Simulation summary

Within r2SCAN, a (011)-oriented SnNb3C surface (Cmcm) is found to have a surface energy of 2.04 J/m2. Within r2SCAN, URb2O4 (I4/mmm) is found to have a magnetic moment of 0.00 μB/atom. a (111)-oriented Pt2Sr surface (Fd-3m) was studied in PET-MAD, on structures that it relaxed and DFT didn't (remark: on (111), next to Pt), where its energy of H2's fragments side by side by a learned potential, which relaxed the structures equals -1.67 eV. Cd3Sc2Si (Pmc21) was studied in r2SCAN, where its density equals 6.10 g/cm³, its energy above competing phases equals 161 meV/atom, its cohesive energy equals 2.95 eV/atom and its states at Fermi level equals 0.23 per eV per atom. Within r²SCAN+rVV10, Sr3Ca2Bi3 (P63/mcm) is found to have an elongation of the equilibrium shape of 1, a flatness of the equilibrium shape of 1.11, a share of the equilibrium shape on its main form of face of 34 %, a mean surface energy of the equilibrium shape of 0.685 J/m², a formation energy of a 5 nm particle of -0.875 eV per atom and a sphericity of the equilibrium shape of 0.96. Within r2SCAN, a (01-18)-oriented TiSc3N4 surface (R-3m) is found to have a surface energy of 1.37 J/m2. NdK3As2S8 (C2/c) (start: r²SCAN) was studied in GW (G0W0@r²SCAN) (remark: 4f levels left out), where its computed band gap equals 3.56 eV. Within r²SCAN+U, a neutral O-site vacancy in brannerite-type V2MnO6 (C2/m) (O-rich) is found to have a formation energy of 3.07 eV. Within r2SCAN, luzonite-type In0.25Ga0.75N is found to have an elongation of the equilibrium shape of 1, a flatness of the equilibrium shape of 1, a share of the equilibrium shape on its main form of face of 100 %, a mean surface energy of the equilibrium shape of 1.79 J/m², a formation energy of a 5 nm particle of -0.277 eV per atom and a sphericity of the equilibrium shape of 0.905. A neutral O vacancy in BaEr2CoO5 (Immm) was studied in r²SCAN+U (remark: 4f moments left out), where its change of the net moment by a vacancy equals 0.00 μB. Within HSE06, Re6Tl5Se8Cl7 (R3c) is found to have a computed least direct gap of 2.92 eV. Within r²SCAN+rVV10, BaAs2Se4 (P21/c) is found to have a formation energy of -0.82 eV/atom. The (114) surface of Sc4NiIr3 (I4/mmm) was studied in r2SCAN (remark: on (114), O next to Sc, H to Ir and Sc), where its barrier to splitting adsorbed H2O in r2SCAN equals 0.04 eV and its transition-state energy for splitting H2O in r2SCAN equals -0.879 eV. Within r2SCAN, the (10-17) surface of Hf2Ti2N3 (R-3m) (slab: large) is found to have an adsorption energy of H by r2SCAN of -1.38 eV, an adsorption energy of S by r2SCAN of -3.66 eV and an adsorption energy of H less that of S by r2SCAN of 2.28 eV. Within r2SCAN, a (010)-oriented CuGeAsSe surface (Pmn21) (remark: on (010), nearest to Se) is found to have a barrier to splitting gaseous H2 in r2SCAN of 1.731 eV, a barrier to splitting adsorbed H2 in r2SCAN of 1.80 eV and a transition-state energy for splitting H2 in r2SCAN of 1.73 eV. Within r2SCAN, MnTi3 (Immm) is found to have a bulk modulus of 144 GPa.